Simulation summary

bare Mo(110), surface Mo atom (bonded to 10 Mo, and to Mo of the adsorbate; level with the adsorbate-free surface's top heavy atom) beside intact adsorbed Mo(NMe2)4, coverage 0.89 per nm² by PBEsol ΔSCF on r2SCAN+rVV10 geometries (remark: its lab check passed, but had no case like this; partly dissociated, with a bond stretched by over 18%) -> BE(Mo 3d5/2) relative to the Fermi edge with single-line experimental calibration 227.73 eV, Mo 3d5/2 CLS relative to the substrate component -0.17 eV